Simulation summary

| Compound | Space group | System | Method | Result |
|---|---|---|---|---|
| C | Fd-3m | Mn on C's site, charge 0, spin 1/2, about D2d symmetry, nucleus: C with 4 C at 1.54 Å, 3.57 Å from the atom with the most spin, mean of 2 alike | PBEsol on HSE06 geometries | isotropic HFCC for ¹³C 0.17 MHz; dipolar ¹³C hyperfine coupling constant T (A∥ = a_iso + 2T) 0.51 MHz; Voronoi atomic spin population ρ 0.000 electrons |
| 4H-silicon carbide | P6_3mc | pair made of substitutional B on the C site and substitutional P on the C site, 4H polytype, charge +1, spin 1/2, on the quasi-cubic site of C and the quasi-cubic site of C, about C1 symmetry, nucleus: C with 4 Si at 1.85 to 1.90 Å, 3.1 Å from the atom with the most spin | HSE06 | isotropic HFCC for ¹³C 5.61 MHz; dipolar ¹³C hyperfine coupling constant T (A∥ = a_iso + 2T) 4.05 MHz; Voronoi atomic spin population ρ 0.035 electrons; l = 0 projected spin population in the atom's PAW sphere 0.001 electrons; p contribution to the site's PAW-sphere spin magnetisation 0.022 electrons |